Relaxed structures from a DFT study of Au on Si's site next to Se on Si's site in Si (Fd-3m)

They can include metastable forms and reference structures, such as a clean host or a free molecule. Learned potentials proposed many of the starting structures, and made any amorphous part.

A periodic cell (AuSeSi214, net moment 1 μB), relaxed in HSE06:
216
Lattice="16.3327 0 0 0 0 16.3327 0 -16.3327 0" pbc="T T T"
Si 0.678 -15.653 0.677
Si 6.126 -15.654 0.675
Si 11.562 -15.651 0.684
Si 3.4 -12.935 0.673
Si 8.843 -12.931 0.677
Si 14.286 -12.928 0.682
Si 0.679 -10.207 0.682
Si 6.123 -10.211 0.678
Si 11.565 -10.21 0.679
Si 3.403 -7.49 0.675
Si 8.847 -7.487 0.68
Si 14.288 -7.499 0.697
Si 0.682 -4.768 0.682
Si 6.127 -4.767 0.677
Si 11.567 -4.763 0.686
Si 3.409 -2.044 0.681
Si 8.836 -2.043 0.692
Si 14.287 -2.042 0.68
Si 4.765 -14.29 2.034
Si 10.201 -14.289 2.041
Si 15.652 -14.29 2.038
Si 2.043 -11.575 2.038
Si 7.485 -11.569 2.04
Si 12.926 -11.566 2.042
Si 4.764 -8.85 2.039
Si 10.209 -8.846 2.043
Si 15.652 -8.849 2.04
Si 2.045 -6.129 2.037
Si 7.489 -6.125 2.042
Si 12.928 -6.124 2.046
Si 4.772 -3.403 2.039
Si 10.21 -3.402 2.049
Si 15.651 -3.404 2.037
Si 2.045 -0.679 2.034
Si 7.48 -0.678 2.042
Si 12.928 -0.68 2.041
Si 3.406 -15.652 3.395
Si 8.84 -15.651 3.399
Si 14.285 -15.645 3.398
Si 0.678 -12.932 3.403
Si 6.124 -12.931 3.4
Si 11.563 -12.928 3.4
Si 3.403 -10.213 3.398
Si 8.848 -10.208 3.402
Si 14.288 -10.193 3.39
Si 0.686 -7.494 3.394
Si 6.129 -7.489 3.399
Si 11.568 -7.482 3.406
Si 3.415 -4.773 3.392
Si 8.851 -4.764 3.406
Si 14.292 -4.759 3.404
Si 0.682 -2.041 3.39
Si 6.137 -2.047 3.4
Si 11.573 -2.037 3.412
Si 15.652 -11.54 4.734
Si 15.646 -6.143 4.746
Si 2.048 -3.408 4.738
Si 4.783 -0.673 4.746
Si 15.655 -0.679 4.747
Si 2.049 -14.298 4.765
Si 7.484 -14.289 4.764
Si 12.925 -14.283 4.76
Si 4.764 -11.572 4.762
Si 10.207 -11.567 4.765
Si 2.045 -8.851 4.759
Si 7.489 -8.847 4.764
Si 12.928 -8.843 4.765
Si 4.772 -6.127 4.762
Si 10.213 -6.119 4.769
Si 7.499 -3.399 4.769
Si 12.942 -3.398 4.779
Si 10.202 -0.673 4.759
Si 6.129 -15.653 6.128
Si 11.565 -15.652 6.116
Si 0.649 -15.64 6.122
Si 3.4 -12.929 6.127
Si 8.847 -12.931 6.125
Si 14.288 -12.881 6.076
Si 0.682 -10.207 6.12
Si 6.127 -10.212 6.122
Si 11.567 -10.202 6.125
Si 3.415 -7.497 6.115
Si 8.851 -7.483 6.125
Si 14.292 -7.485 6.129
Si 0.711 -4.803 6.085
Si 6.139 -4.769 6.119
Si 11.573 -4.754 6.134
Si 3.441 -2.069 6.084
Si 8.862 -2.039 6.133
Si 14.292 -1.999 6.139
Si 15.633 -14.216 7.432
Si 15.632 -3.483 7.406
Si 2.118 -0.658 7.4
Si 4.753 -14.301 7.484
Si 10.212 -14.286 7.485
Si 2.042 -11.564 7.488
Si 7.483 -11.573 7.485
Si 12.925 -11.564 7.482
Si 15.651 -8.852 7.484
Si 4.772 -8.849 7.485
Si 10.21 -8.84 7.487
Si 2.048 -6.151 7.48
Si 7.499 -6.119 7.489
Si 12.942 -6.11 7.49
Si 4.787 -3.406 7.483
Si 10.235 -3.382 7.506
Si 7.496 -0.677 7.488
Si 12.946 -0.624 7.507
Si 14.295 -15.517 8.782
Si 0.676 -12.922 8.838
Si 6.12 -12.937 8.849
Si 3.409 -10.207 8.845
Si 8.836 -10.197 8.846
Si 14.288 -10.208 8.847
Si 0.682 -7.498 8.847
Si 6.137 -7.488 8.842
Si 3.441 -4.805 8.82
Si 8.861 -4.756 8.849
Se 0.761 -2.119 8.77
Si 6.137 -2.041 8.848
Si 3.389 -15.651 8.877
Si 8.857 -15.651 8.85
Si 11.545 -12.902 8.852
Si 11.573 -7.477 8.852
Si 14.292 -4.75 8.89
Si 11.611 -2.022 8.867
Si 2.005 -14.293 10.224
Si 7.489 -14.293 10.207
Si 12.916 -14.258 10.18
Si 4.764 -11.57 10.209
Si 10.189 -11.55 10.207
Si 15.647 -11.57 10.209
Si 2.045 -8.854 10.21
Si 7.48 -8.847 10.21
Si 12.928 -8.847 10.209
Si 4.783 -6.143 10.215
Si 10.202 -6.131 10.216
Si 15.654 -6.141 10.21
Si 2.118 -3.489 10.23
Si 7.496 -3.401 10.211
Si 4.773 -0.682 10.206
Si 10.223 -0.675 10.214
Si 12.945 -3.384 10.264
Au 15.407 -0.574 10.318
Si 11.602 -15.657 11.565
Si 0.644 -15.628 11.589
Si 6.127 -15.649 11.572
Si 3.398 -12.932 11.559
Si 8.851 -12.933 11.57
Si 14.279 -12.928 11.566
Si 0.678 -10.212 11.568
Si 6.126 -10.213 11.568
Si 11.562 -10.204 11.571
Si 3.406 -7.493 11.569
Si 8.839 -7.49 11.57
Si 14.284 -7.491 11.577
Si 0.649 -4.766 11.581
Si 6.128 -4.76 11.568
Si 11.564 -4.774 11.57
Si 3.388 -2.011 11.57
Si 8.857 -2.038 11.571
Si 14.292 -2.11 11.704
Si 4.752 -14.295 12.926
Si 10.223 -14.301 12.92
Si 15.638 -14.278 12.943
Si 2.036 -11.577 12.928
Si 7.484 -11.576 12.929
Si 12.927 -11.565 12.929
Si 4.765 -8.855 12.931
Si 15.652 -8.85 12.931
Si 10.201 -8.847 12.933
Si 2.049 -6.124 12.924
Si 7.484 -6.125 12.933
Si 12.925 -6.129 12.939
Si 4.752 -3.405 12.92
Si 10.212 -3.403 12.935
Si 2.003 -0.664 12.925
Si 7.489 -0.681 12.928
Si 15.632 -3.458 13.006
Si 12.915 -0.709 12.963
Si 3.396 -15.663 14.288
Si 8.851 -15.651 14.289
Si 14.279 -15.655 14.293
Si 0.668 -12.922 14.299
Si 6.118 -12.935 14.286
Si 11.569 -12.931 14.29
Si 3.4 -10.215 14.287
Si 8.843 -10.212 14.291
Si 14.286 -10.206 14.294
Si 0.678 -7.486 14.289
Si 6.124 -7.489 14.29
Si 11.563 -7.489 14.294
Si 3.4 -4.762 14.293
Si 8.847 -4.763 14.29
Si 14.288 -4.813 14.341
Si 0.675 -2.05 14.298
Si 6.12 -2.039 14.284
Si 11.545 -2.037 14.32
Si 2.036 -14.294 15.644
Si 7.484 -14.292 15.646
Si 4.762 -11.573 15.649
Si 10.206 -11.572 15.65
Si 2.043 -8.851 15.646
Si 4.764 -6.127 15.65
Si 7.482 -3.403 15.648
Si 12.927 -14.293 15.656
Si 15.648 -11.562 15.659
Si 7.485 -8.849 15.652
Si 12.926 -8.847 15.656
Si 15.652 -6.155 15.682
Si 10.207 -6.123 15.654
Si 2.042 -3.4 15.657
Si 12.925 -3.407 15.657
Si 4.763 -0.68 15.65
Si 10.189 -0.682 15.671
Si 15.647 -0.68 15.651

A periodic cell (AuSeSi214, charge +1, net moment 2 μB), relaxed in HSE06:
216
Lattice="16.3327 0 0 0 0 16.3327 0 -16.3327 0" pbc="T T T"
Si 11.57 -15.655 0.678
Si 0.718 -15.602 0.731
Si 6.142 -15.639 0.693
Si 3.416 -12.913 0.693
Si 8.854 -12.926 0.684
Si 14.294 -12.926 0.681
Si 0.682 -10.204 0.683
Si 6.128 -10.201 0.684
Si 11.571 -10.207 0.68
Si 3.4 -7.485 0.678
Si 8.848 -7.484 0.68
Si 14.289 -7.494 0.689
Si 0.652 -4.761 0.678
Si 6.129 -4.761 0.681
Si 11.56 -4.766 0.689
Si 14.294 -2.07 0.678
Si 3.453 -2.005 0.731
Si 8.85 -2.04 0.683
Si 4.771 -14.284 2.048
Si 10.213 -14.29 2.043
Si 2.044 -11.559 2.048
Si 7.489 -11.566 2.043
Si 12.929 -11.568 2.041
Si 15.652 -8.851 2.046
Si 4.765 -8.842 2.043
Si 10.208 -8.847 2.039
Si 2.046 -6.116 2.034
Si 7.487 -6.126 2.041
Si 12.929 -6.126 2.04
Si 10.204 -3.403 2.046
Si 7.496 -0.678 2.048
Si 12.939 -0.676 2.034
Si 15.647 -14.267 2.066
Si 4.788 -3.408 2.066
Si 15.655 -3.4 2.06
Si 2.051 -0.671 2.073
Si 14.294 -15.652 3.406
Si 3.416 -15.639 3.42
Si 8.854 -15.649 3.406
Si 0.688 -12.918 3.415
Si 6.13 -12.924 3.408
Si 11.571 -12.929 3.403
Si 3.406 -10.201 3.406
Si 8.849 -10.206 3.403
Si 14.291 -10.211 3.404
Si 0.678 -7.48 3.398
Si 6.125 -7.484 3.403
Si 11.567 -7.488 3.4
Si 3.403 -4.761 3.406
Si 8.844 -4.764 3.404
Si 14.286 -4.769 3.407
Si 0.684 -2.039 3.417
Si 6.137 -2.034 3.415
Si 11.575 -2.044 3.398
Si 2.044 -14.285 4.773
Si 7.489 -14.29 4.767
Si 12.929 -14.291 4.764
Si 4.765 -11.566 4.767
Si 10.208 -11.569 4.763
Si 15.651 -11.567 4.765
Si 2.042 -8.842 4.762
Si 7.485 -8.847 4.763
Si 12.927 -8.85 4.76
Si 4.763 -6.126 4.764
Si 10.205 -6.128 4.76
Si 15.652 -6.126 4.764
Si 2.044 -3.404 4.771
Si 7.488 -3.404 4.765
Si 12.929 -3.403 4.764
Si 4.77 -0.678 4.773
Si 10.213 -0.68 4.762
Si 15.651 -0.678 4.771
Si 11.571 -15.653 6.126
Si 0.682 -15.65 6.128
Si 6.128 -15.649 6.131
Si 3.406 -12.926 6.131
Si 8.849 -12.929 6.127
Si 14.291 -12.929 6.122
Si 0.682 -10.213 6.119
Si 6.126 -10.206 6.127
Si 11.568 -10.209 6.124
Si 3.402 -7.484 6.126
Si 8.846 -7.487 6.124
Si 14.288 -7.491 6.119
Si 0.679 -4.766 6.125
Si 6.126 -4.764 6.122
Si 11.564 -4.767 6.119
Si 3.405 -2.04 6.128
Si 8.842 -2.04 6.119
Si 14.289 -2.043 6.125
Si 4.765 -14.29 7.491
Si 10.208 -14.293 7.486
Si 15.652 -14.286 7.482
Si 2.042 -11.57 7.491
Si 7.486 -11.569 7.486
Si 12.927 -11.573 7.483
Si 15.647 -8.862 7.471
Si 4.761 -8.847 7.486
Si 10.206 -8.849 7.483
Si 2.039 -6.126 7.486
Si 7.482 -6.128 7.483
Si 12.925 -6.13 7.477
Si 4.769 -3.403 7.482
Si 10.193 -3.407 7.471
Si 15.647 -3.408 7.483
Si 2.039 -0.683 7.488
Si 7.485 -0.68 7.491
Si 12.928 -0.683 7.486
Si 3.4 -15.655 8.848
Si 8.848 -15.653 8.848
Si 14.289 -15.644 8.838
Si 6.125 -12.929 8.849
Si 11.567 -12.932 8.845
Si 3.402 -10.207 8.848
Si 8.846 -10.209 8.846
Si 14.288 -10.214 8.841
Si 0.677 -7.509 8.824
Si 6.123 -7.488 8.845
Si 11.566 -7.489 8.843
Si 3.411 -4.766 8.838
Si 8.841 -4.767 8.842
Si 14.283 -4.771 8.836
Si 0.676 -2.046 8.842
Si 11.546 -2.045 8.824
Si 0.678 -12.935 8.852
Si 6.12 -2.044 8.852
Si 2.046 -14.298 10.216
Si 7.487 -14.291 10.207
Si 12.929 -14.293 10.207
Si 4.763 -11.568 10.207
Si 10.205 -11.573 10.205
Si 15.652 -11.568 10.206
Si 12.924 -8.855 10.202
Si 2.039 -8.846 10.206
Si 7.482 -8.85 10.205
Si 15.639 -6.16 10.173
Si 4.762 -6.126 10.207
Si 10.199 -6.13 10.202
Si 2.033 -3.414 10.196
Si 7.487 -3.403 10.206
Si 12.895 -3.416 10.173
Si 4.757 -0.676 10.216
Si 10.209 -0.683 10.206
Si 15.641 -0.69 10.196
Si 0.7 -4.841 11.492
Si 14.214 -2.022 11.492
Si 0.652 -15.655 11.572
Si 6.129 -15.652 11.571
Si 11.56 -15.644 11.567
Si 3.403 -12.926 11.571
Si 8.844 -12.929 11.568
Si 14.286 -12.926 11.564
Si 0.679 -10.207 11.567
Si 6.126 -10.211 11.568
Si 11.564 -10.213 11.566
Si 3.411 -7.494 11.567
Si 8.841 -7.491 11.566
Si 14.283 -7.497 11.561
Si 6.129 -4.769 11.564
Si 11.558 -4.772 11.561
Si 3.4 -2.07 11.572
Si 8.848 -2.043 11.567
Au 15.549 -3.506 12.827
Si 4.788 -14.267 12.925
Si 10.204 -14.286 12.93
Si 15.655 -14.272 12.933
Si 2.044 -11.562 12.929
Si 7.488 -11.567 12.929
Si 12.929 -11.568 12.93
Si 4.769 -8.851 12.93
Si 10.193 -8.862 12.925
Si 15.647 -8.85 12.925
Si 12.895 -6.16 12.917
Si 2.032 -6.136 12.919
Si 7.487 -6.126 12.93
Si 4.782 -3.4 12.933
Si 10.205 -3.408 12.925
Si 7.493 -0.678 12.929
Si 12.919 -0.69 12.919
Si 2.141 -0.581 12.908
Si 14.294 -15.655 14.263
Si 3.453 -15.601 14.328
Si 8.85 -15.65 14.292
Si 0.684 -12.915 14.294
Si 6.137 -12.918 14.299
Si 11.575 -12.935 14.289
Si 3.405 -10.204 14.292
Si 8.842 -10.213 14.293
Si 14.289 -10.207 14.29
Si 0.676 -7.49 14.286
Si 6.12 -7.48 14.289
Si 11.546 -7.509 14.288
Si 3.4 -4.761 14.263
Si 8.848 -4.766 14.29
Si 14.214 -4.84 14.31
Si 6.139 -2.039 14.294
Si 11.565 -2.046 14.286
Se 0.788 -1.934 14.399
Si 2.039 -8.845 15.65
Si 12.928 -8.846 15.649
Si 10.209 -6.126 15.649
Si 15.641 -6.136 15.643
Si 12.919 -3.414 15.643
Si 10.21 -0.683 15.65
Si 2.051 -14.26 15.661
Si 7.495 -14.285 15.654
Si 12.938 -14.298 15.657
Si 4.77 -11.559 15.654
Si 10.213 -11.57 15.652
Si 15.651 -11.562 15.655
Si 7.485 -8.842 15.652
Si 4.757 -6.116 15.657
Si 7.493 -3.404 15.655
Si 4.795 -0.671 15.661
Si 2.141 -3.424 15.752
Si 15.631 -0.581 15.751

A periodic cell (AuSeSi214, net moment 1 μB), relaxed in HSE06:
216
Lattice="16.3327 0 0 0 0 16.3327 0 -16.3327 0" pbc="T T T"
Si 11.568 -15.654 0.679
Si 0.709 -15.612 0.722
Si 6.137 -15.639 0.69
Si 3.409 -12.914 0.686
Si 8.851 -12.926 0.684
Si 14.293 -12.925 0.677
Si 0.679 -10.192 0.673
Si 6.123 -10.203 0.681
Si 11.571 -10.207 0.68
Si 3.394 -7.48 0.671
Si 8.842 -7.487 0.68
Si 14.292 -7.489 0.69
Si 0.639 -4.762 0.667
Si 6.125 -4.762 0.676
Si 11.52 -4.766 0.73
Si 14.279 -2.072 0.683
Si 3.443 -2.01 0.72
Si 8.846 -2.039 0.685
Si 4.767 -14.282 2.044
Si 10.212 -14.29 2.044
Si 2.039 -11.554 2.036
Si 7.487 -11.564 2.042
Si 12.928 -11.569 2.042
Si 15.645 -8.852 2.047
Si 4.759 -8.84 2.036
Si 10.207 -8.847 2.04
Si 2.038 -6.111 2.027
Si 7.482 -6.126 2.04
Si 12.922 -6.128 2.046
Si 7.491 -0.676 2.046
Si 12.937 -0.672 2.041
Si 15.646 -14.271 2.06
Si 4.782 -3.407 2.06
Si 10.179 -3.401 2.072
Si 15.651 -3.399 2.058
Si 2.048 -0.673 2.068
Si 8.853 -15.65 3.407
Si 3.413 -15.639 3.414
Si 14.292 -15.647 3.411
Si 0.686 -12.917 3.405
Si 6.129 -12.925 3.406
Si 11.571 -12.93 3.406
Si 3.404 -10.203 3.4
Si 8.848 -10.206 3.404
Si 14.291 -10.214 3.407
Si 0.676 -7.48 3.394
Si 6.122 -7.485 3.399
Si 11.567 -7.49 3.406
Si 3.399 -4.762 3.402
Si 8.832 -4.766 3.416
Si 14.284 -4.769 3.407
Si 0.681 -2.039 3.415
Si 6.134 -2.035 3.412
Si 11.572 -2.043 3.403
Si 2.043 -14.281 4.766
Si 7.49 -14.289 4.767
Si 12.93 -14.288 4.772
Si 4.765 -11.564 4.764
Si 10.209 -11.568 4.766
Si 15.651 -11.573 4.764
Si 12.928 -8.852 4.764
Si 2.041 -8.843 4.757
Si 7.486 -8.845 4.763
Si 4.763 -6.126 4.759
Si 10.206 -6.127 4.764
Si 15.652 -6.126 4.764
Si 2.044 -3.403 4.769
Si 7.489 -3.402 4.766
Si 12.93 -3.402 4.767
Si 4.769 -0.676 4.768
Si 10.215 -0.678 4.768
Si 15.651 -0.676 4.771
Si 6.13 -15.65 6.13
Si 11.575 -15.653 6.133
Si 0.684 -15.644 6.124
Si 3.407 -12.926 6.129
Si 8.851 -12.93 6.128
Si 14.293 -12.928 6.13
Si 0.683 -10.218 6.114
Si 6.127 -10.206 6.125
Si 11.571 -10.211 6.129
Si 3.403 -7.487 6.119
Si 8.849 -7.489 6.127
Si 14.29 -7.492 6.121
Si 0.682 -4.766 6.126
Si 6.138 -4.766 6.109
Si 11.567 -4.767 6.123
Si 3.408 -2.039 6.124
Si 8.847 -2.041 6.124
Si 14.293 -2.043 6.129
Si 4.767 -14.29 7.489
Si 10.212 -14.291 7.49
Si 15.652 -14.29 7.488
Si 2.043 -11.571 7.49
Si 7.488 -11.568 7.486
Si 12.932 -11.569 7.493
Si 15.654 -8.865 7.467
Si 4.763 -8.847 7.484
Si 10.211 -8.848 7.489
Si 2.047 -6.129 7.481
Si 7.487 -6.127 7.483
Si 12.932 -6.126 7.482
Si 4.795 -3.401 7.456
Si 10.202 -3.406 7.479
Si 15.652 -3.407 7.487
Si 2.04 -0.679 7.481
Si 7.49 -0.678 7.492
Si 12.933 -0.685 7.494
Si 3.402 -15.654 8.846
Si 6.129 -12.93 8.848
Si 3.403 -10.207 8.848
Si 8.852 -10.211 8.848
Si 14.291 -10.202 8.85
Si 0.677 -7.508 8.819
Si 6.129 -7.49 8.844
Si 11.571 -7.485 8.848
Si 3.453 -4.766 8.797
Si 8.846 -4.767 8.845
Si 14.295 -4.775 8.845
Si 11.562 -2.053 8.84
Si 0.69 -2.045 8.839
Si 6.125 -2.043 8.849
Si 8.855 -15.653 8.852
Si 14.302 -15.657 8.85
Si 0.679 -12.934 8.854
Si 11.575 -12.935 8.852
Si 2.097 -3.421 10.132
Si 2.044 -14.301 10.218
Si 7.494 -14.288 10.207
Si 12.935 -14.302 10.212
Si 4.765 -11.569 10.206
Si 10.216 -11.569 10.209
Si 15.654 -11.564 10.21
Si 7.487 -8.852 10.205
Si 2.043 -8.842 10.203
Si 12.941 -8.83 10.218
Si 4.768 -6.128 10.2
Si 10.205 -6.126 10.21
Si 15.682 -6.138 10.175
Si 7.49 -3.402 10.207
Si 12.918 -3.416 10.195
Si 4.763 -0.672 10.215
Si 10.217 -0.685 10.211
Si 15.637 -0.717 10.212
Si 0.748 -4.759 11.434
Si 14.27 -2.077 11.547
Si 0.651 -15.665 11.568
Si 11.573 -15.657 11.579
Si 6.133 -15.647 11.569
Si 3.4 -12.925 11.57
Si 8.853 -12.928 11.571
Si 14.289 -12.927 11.566
Si 0.678 -10.196 11.568
Si 6.129 -10.214 11.568
Si 11.573 -10.202 11.568
Si 3.413 -7.489 11.569
Si 8.844 -7.492 11.568
Si 14.296 -7.451 11.574
Si 6.13 -4.769 11.562
Si 11.568 -4.775 11.573
Si 3.406 -2.072 11.557
Si 8.852 -2.043 11.57
Au 15.546 -3.646 12.823
Si 4.782 -14.271 12.923
Si 10.211 -14.29 12.93
Si 15.655 -14.28 12.932
Si 2.041 -11.558 12.927
Si 7.487 -11.573 12.928
Si 12.933 -11.564 12.931
Si 4.77 -8.851 12.922
Si 10.19 -8.865 12.932
Si 15.647 -8.83 12.924
Si 2.022 -6.108 12.874
Si 7.487 -6.126 12.93
Si 4.781 -3.399 12.928
Si 10.209 -3.407 12.93
Si 7.494 -0.676 12.929
Si 12.935 -0.718 12.914
Si 2.129 -0.603 12.908
Si 12.898 -6.138 12.959
Si 3.389 -4.762 14.249
Si 14.291 -15.665 14.261
Si 3.445 -15.612 14.319
Si 8.847 -15.644 14.294
Si 0.681 -12.916 14.291
Si 6.128 -12.917 14.296
Si 11.577 -12.934 14.289
Si 3.396 -10.192 14.289
Si 8.837 -10.218 14.293
Si 14.291 -10.196 14.288
Si 6.117 -7.48 14.286
Si 11.542 -7.508 14.287
Si 0.661 -7.443 14.271
Si 8.848 -4.766 14.292
Si 6.138 -2.039 14.291
Si 11.562 -2.045 14.3
Si 14.157 -4.76 14.359
Se 0.759 -1.959 14.369
Si 4.759 -11.554 15.649
Si 2.022 -8.818 15.632
Si 4.75 -6.111 15.648
Si 15.597 -6.108 15.633
Si 2.046 -14.267 15.656
Si 7.489 -14.281 15.653
Si 12.94 -14.301 15.654
Si 10.213 -11.571 15.653
Si 15.65 -11.558 15.651
Si 7.48 -8.843 15.651
Si 12.926 -8.842 15.653
Si 10.204 -6.129 15.657
Si 2.123 -3.421 15.733
Si 7.492 -3.403 15.654
Si 12.855 -3.421 15.707
Si 4.791 -0.673 15.658
Si 10.204 -0.679 15.65
Si 15.631 -0.602 15.739

A periodic cell (AuSeSi214, charge -1), relaxed in HSE06:
216
Lattice="16.3327 0 0 0 0 16.3327 0 -16.3327 0" pbc="T T T"
Si 0.679 -15.651 0.671
Si 6.136 -15.651 0.689
Si 11.57 -15.65 0.675
Si 3.401 -12.93 0.68
Si 8.85 -12.929 0.678
Si 14.29 -12.93 0.675
Si 0.681 -10.199 0.689
Si 6.125 -10.209 0.679
Si 11.569 -10.21 0.678
Si 3.403 -7.485 0.678
Si 8.849 -7.485 0.679
Si 14.29 -7.496 0.689
Si 0.681 -4.763 0.675
Si 6.125 -4.763 0.678
Si 11.57 -4.762 0.68
Si 3.403 -2.041 0.675
Si 8.838 -2.041 0.689
Si 14.291 -2.039 0.671
Si 4.765 -14.288 2.041
Si 10.209 -14.29 2.038
Si 15.653 -14.291 2.037
Si 2.043 -11.572 2.044
Si 7.487 -11.569 2.041
Si 12.93 -11.569 2.038
Si 4.763 -8.848 2.04
Si 10.209 -8.847 2.041
Si 15.651 -8.844 2.044
Si 2.041 -6.124 2.037
Si 7.488 -6.124 2.04
Si 12.928 -6.125 2.041
Si 4.764 -3.401 2.037
Si 10.212 -3.403 2.044
Si 15.65 -3.402 2.034
Si 2.042 -0.677 2.034
Si 7.483 -0.678 2.044
Si 12.931 -0.68 2.037
Si 3.4 -15.651 3.399
Si 8.838 -15.651 3.392
Si 14.285 -15.645 3.399
Si 0.677 -12.933 3.407
Si 6.124 -12.929 3.404
Si 11.569 -12.929 3.4
Si 3.403 -10.21 3.403
Si 8.849 -10.209 3.402
Si 14.29 -10.198 3.392
Si 0.684 -7.49 3.398
Si 6.127 -7.487 3.4
Si 11.569 -7.484 3.404
Si 3.409 -4.769 3.395
Si 8.85 -4.763 3.403
Si 14.29 -4.76 3.399
Si 0.679 -2.039 3.392
Si 6.13 -2.044 3.398
Si 11.573 -2.037 3.407
Si 15.648 -11.549 4.744
Si 15.644 -6.138 4.749
Si 2.043 -3.404 4.744
Si 4.778 -0.672 4.749
Si 10.189 -0.675 4.744
Si 2.04 -14.302 4.775
Si 7.487 -14.288 4.763
Si 12.926 -14.286 4.765
Si 4.761 -11.571 4.766
Si 10.209 -11.569 4.764
Si 2.041 -8.851 4.764
Si 7.488 -8.848 4.764
Si 12.928 -8.847 4.763
Si 4.766 -6.126 4.761
Si 10.211 -6.121 4.766
Si 7.491 -3.401 4.764
Si 12.941 -3.4 4.775
Si 15.652 -0.679 4.753
Si 6.128 -15.651 6.127
Si 11.543 -15.658 6.096
Si 0.639 -15.64 6.14
Si 3.396 -12.93 6.131
Si 8.848 -12.93 6.126
Si 14.298 -12.903 6.096
Si 0.681 -10.213 6.125
Si 6.125 -10.21 6.125
Si 11.57 -10.208 6.126
Si 3.409 -7.493 6.119
Si 8.85 -7.485 6.125
Si 14.29 -7.488 6.127
Si 0.701 -4.794 6.093
Si 6.133 -4.769 6.119
Si 11.57 -4.756 6.131
Si 3.434 -2.061 6.093
Si 8.853 -2.041 6.125
Si 14.28 -1.999 6.14
Si 15.629 -3.469 7.419
Si 2.109 -0.656 7.419
Si 4.753 -14.302 7.487
Si 10.213 -14.287 7.483
Si 15.6 -14.266 7.481
Si 2.029 -11.579 7.499
Si 7.483 -11.572 7.485
Si 12.927 -11.573 7.483
Si 4.764 -8.851 7.487
Si 15.65 -8.854 7.486
Si 10.212 -8.844 7.485
Si 2.043 -6.143 7.484
Si 7.491 -6.124 7.487
Si 12.941 -6.113 7.487
Si 4.783 -3.403 7.484
Si 10.219 -3.389 7.499
Si 7.494 -0.677 7.486
Si 12.905 -0.627 7.481
Si 8.856 -15.651 8.849
Si 14.264 -15.624 8.802
Si 3.403 -10.213 8.846
Si 8.838 -10.198 8.847
Si 14.291 -10.216 8.849
Si 0.679 -7.496 8.849
Si 6.13 -7.49 8.844
Si 3.434 -4.794 8.827
Si 8.852 -4.763 8.846
Se 0.74 -2.1 8.787
Si 6.136 -2.039 8.849
Si 3.388 -15.64 8.889
Si 0.674 -12.953 8.854
Si 6.121 -12.933 8.851
Si 11.555 -12.915 8.857
Si 11.573 -7.481 8.851
Si 14.28 -4.748 8.889
Si 11.592 -2.034 8.854
Si 7.49 -14.291 10.207
Si 12.927 -14.287 10.17
Si 10.195 -11.555 10.204
Si 15.65 -11.582 10.211
Si 4.783 -11.549 10.213
Si 2.042 -8.854 10.211
Si 12.931 -8.85 10.208
Si 7.483 -8.844 10.209
Si 4.778 -6.138 10.216
Si 10.189 -6.144 10.213
Si 15.652 -6.134 10.209
Si 2.109 -3.469 10.231
Si 7.494 -3.402 10.211
Si 4.774 -0.679 10.209
Si 10.221 -0.677 10.211
Si 2.047 -14.266 10.26
Si 12.905 -3.407 10.26
Au 15.502 -0.53 10.358
Si 11.598 -15.657 11.564
Si 0.726 -15.624 11.596
Si 6.128 -15.645 11.575
Si 14.296 -12.958 11.564
Si 3.431 -12.903 11.563
Si 8.852 -12.93 11.57
Si 0.679 -10.216 11.57
Si 6.136 -10.198 11.57
Si 11.57 -10.212 11.57
Si 3.4 -7.488 11.57
Si 8.838 -7.496 11.57
Si 14.285 -7.488 11.575
Si 6.128 -4.76 11.57
Si 11.543 -4.791 11.562
Si 0.639 -4.748 11.58
Si 14.264 -2.086 11.596
Si 3.388 -1.999 11.58
Si 8.856 -2.039 11.57
Si 4.763 -14.286 12.935
Si 10.222 -14.302 12.919
Si 15.691 -14.287 12.933
Si 2.044 -11.573 12.933
Si 7.49 -11.569 12.93
Si 12.941 -11.582 12.919
Si 15.653 -8.85 12.929
Si 4.765 -8.847 12.932
Si 10.209 -8.85 12.93
Si 2.04 -6.113 12.919
Si 7.487 -6.125 12.932
Si 12.926 -6.123 12.935
Si 4.753 -3.4 12.919
Si 10.213 -3.404 12.933
Si 7.49 -0.68 12.929
Si 12.927 -0.718 12.933
Si 15.6 -3.407 12.955
Si 2.047 -0.627 12.955
Si 3.431 -15.658 14.317
Si 8.852 -15.65 14.29
Si 14.296 -15.657 14.262
Si 0.671 -12.915 14.306
Si 6.128 -12.929 14.291
Si 11.574 -12.934 14.286
Si 3.401 -10.208 14.29
Si 8.85 -10.21 14.291
Si 14.29 -10.212 14.29
Si 0.677 -7.481 14.287
Si 6.124 -7.484 14.291
Si 11.569 -7.488 14.291
Si 3.396 -4.756 14.29
Si 8.848 -4.762 14.29
Si 14.298 -4.791 14.317
Si 0.674 -2.034 14.268
Si 6.121 -2.037 14.287
Si 11.555 -2.031 14.306
Si 2.044 -14.287 15.648
Si 12.941 -14.302 15.639
Si 10.212 -11.572 15.648
Si 2.042 -8.844 15.649
Si 4.761 -6.121 15.649
Si 2.029 -3.389 15.641
Si 7.483 -3.403 15.649
Si 12.927 -3.404 15.648
Si 15.65 -0.677 15.639
Si 7.49 -14.29 15.651
Si 4.764 -11.569 15.651
Si 15.657 -11.555 15.666
Si 7.487 -8.847 15.651
Si 12.93 -8.85 15.651
Si 10.209 -6.124 15.651
Si 15.647 -6.143 15.671
Si 4.783 -0.675 15.671
Si 10.195 -0.684 15.666
